First-principles data

MgPb2S2Se in I4/mmm, at 8 GPa
functional: PBEsol
average volume per atom: 21.6 A^3/atom

Zr₂Ge in I4/mcm, no. 140
functional: HSE06
average volume per atom: 19.9 A^3/atom